When GaGeSe (R-3m) is calculated with r²SCAN+rVV10, with faces that a learned potential relaxed and DFT didn't, the formation energy of a 5 nm particle, from slabs that a learned potential relaxed and DFT didn't is -0.344 eV per atom.
When BaMn3O6 (Pnma) is calculated with r²SCAN, with faces that a learned potential relaxed and DFT didn't, the formation energy of a 5 nm particle, from slabs that a learned potential relaxed and DFT didn't is -2.225 eV per atom.
We ran r²SCAN+rVV10, with faces that a learned potential relaxed and DFT didn't on GaO6Sc3 (R-3) and found that its formation energy of a 5 nm particle, from slabs that a learned potential relaxed and DFT didn't is -3.314 eV per atom.
When FeNiPt2 (P4/mmm) is calculated with r²SCAN, with faces that a learned potential relaxed and DFT didn't, the formation energy of a 5 nm particle, from slabs that a learned potential relaxed and DFT didn't is -0.043 eV per atom.
We ran r²SCAN, with faces that a learned potential relaxed and DFT didn't on CoCuGe2Hf2 (P3m1) and found that its formation energy of a 5 nm particle, from slabs that a learned potential relaxed and DFT didn't is -0.307 eV per atom.
When NiO4Se (Cmcm) is calculated with r²SCAN+U+rVV10, with faces that a learned potential relaxed and DFT didn't, the formation energy of a 5 nm particle, from slabs that a learned potential relaxed and DFT didn't is -0.899 eV per atom.
When MgO2 (Pa-3) (face: (1 1 1)) is calculated with r²SCAN, with faces that a learned potential relaxed and DFT didn't, the formation energy of a 5 nm particle, from slabs that a learned potential relaxed and DFT didn't is -1.795 eV per atom.
We ran r²SCAN, with faces that a learned potential relaxed and DFT didn't on NbS (P-6m2) and found that its formation energy of a 5 nm particle, from slabs that a learned potential relaxed and DFT didn't is -0.880 eV per atom.
We ran r²SCAN+rVV10, with faces that a learned potential relaxed and DFT didn't on Y4C5 (Pbam) and found that its formation energy of a 5 nm particle, from slabs that a learned potential relaxed and DFT didn't is -0.308 eV per atom.
We ran r²SCAN+rVV10, with faces that a learned potential relaxed and DFT didn't on LiO12P3Zr2 (P2_1/c) and found that its formation energy of a 5 nm particle, from slabs that a learned potential relaxed and DFT didn't is -2.837 eV per atom.
We ran r²SCAN, with faces that a learned potential relaxed and DFT didn't on HLi2Pd2 (P4/mmm) (face: (0 0 1)) and found that its formation energy of a 5 nm particle, from slabs that a learned potential relaxed and DFT didn't is -0.283 eV per atom.
When CHf2In MAX phase (P6_3/mmc) is calculated with r²SCAN, with faces that a learned potential relaxed and DFT didn't, the formation energy of a 5 nm particle, from slabs that a learned potential relaxed and DFT didn't is -0.510 eV per atom.